Na2Li2HfO4 (C2/m); r²SCAN; a-axis length 10.91 Å; unit-cell parameter b 3.189 Å; c 7.731 Å; crystal density 4.729 g/cc; average nearest-neighbour interatomic distance 2.038 Å; lattice angle β of the conventional cell 127.8 deg
GaAl2PAs2 (I-4m2); GGA-PBEsol; a-axis length 3.966 Å; c 16.77 Å; crystal density 3.835 g/cc; average nearest-neighbour interatomic distance 2.417 Å; shortest As–X distance (X in the first shell) 2.444 Å; d_max from As to its first coordination shell 2.445 Å
IrPdO4 (Cmmm), +2.25% biaxial strain in the (001) plane; r²SCAN; a-axis length 6.502 Å; unit-cell parameter b 6.519 Å; c 3.133 Å; crystal density 9.069 g/cc; average nearest-neighbour interatomic distance 1.968 Å; shortest Pd–X distance (X in the first shell) 2.026 Å
Cu2InAlS4 (I-42m), uniaxial [001] strain of -1.5%; HSE; a-axis length 5.455 Å; c 10.71 Å; crystal density 4.141 g/cc; average nearest-neighbour interatomic distance 2.309 Å; shortest S–X distance (X in the first shell) 2.267 Å; d_max from S to its first coordination shell 2.479 Å